Simulation summary

Mg6Rh4Pt2Al (I4/mmm) by r2SCAN -> magnetic moment 0.00 μB per atom
trigonal NiPtSb2 (No. 164) by r2SCAN -> magnetic moment 0.00 μB per atom
PrCuSi (P63/mmc) by r2SCAN (remark: 4f moments left out) -> magnetic moment 0.00 μB per atom; vs experiment: PrCuSi (AlB2 type, P6/mmm): saturation moment per atom 0.673 μB
rhombohedral ThBeAsN (No. 166) by HSE06+D3 -> magnetic moment 0.00 μB per atom
rhombohedral Na2HfCl6 (No. 148) by r²SCAN+rVV10 -> magnetic moment 0.00 μB per atom
triclinic K10Cd2O7 (No. 2) by r2SCAN -> magnetic moment 0.00 μB per atom
monoclinic LiTaSe3 (No. 5) by r2SCAN -> magnetic moment 0.00 μB per atom
CsPd2Pb (P4/nmm) by r²SCAN+rVV10 -> magnetic moment 0.00 μB per atom
monoclinic Cs2ZnCl4 (No. 11) by r²SCAN+rVV10 -> magnetic moment 0.00 μB per atom
trigonal YGaI (No. 164) by r²SCAN+rVV10 -> magnetic moment 0.00 μB per atom
tetragonal AuTh2N2 (No. 139) by r2SCAN -> magnetic moment 0.00 μB per atom
rocksalt GdS by r2SCAN -> magnetic moment 0.00 μB per atom
orthorhombic InOF (No. 57) by r²SCAN+rVV10 -> magnetic moment 0.00 μB per atom
Ca26TeS27 (I4/mmm) by r2SCAN -> magnetic moment 0.00 μB per atom
rhombohedral Ca2CuO2Cl (No. 166) by r2SCAN -> magnetic moment 0.00 μB per atom
cubic BaLu2O4 (No. 227) by r2SCAN -> magnetic moment 0.00 μB per atom
monoclinic NbAu5Cd (No. 8) by r2SCAN -> magnetic moment 0.00 μB per atom
rhombohedral NaCdF3 (No. 161) by r2SCAN -> magnetic moment 0.00 μB per atom
orthorhombic CsRbPb2F6 (No. 26) by r2SCAN -> magnetic moment 0.00 μB per atom
triclinic CaMgSi2O6 (No. 1) by r2SCAN -> magnetic moment 0.00 μB per atom
CuZn (P4/nmm) by r2SCAN -> magnetic moment 0.00 μB per atom
orthorhombic GaAlS3 (No. 36) by r²SCAN+rVV10 -> magnetic moment 0.00 μB per atom
tetragonal PrNi2P2 (No. 139) by r2SCAN (remark: 4f moments left out) -> magnetic moment 0.00 μB per atom
cubic Zn4B6O12S (No. 217) by r²SCAN+rVV10 -> magnetic moment 0.00 μB per atom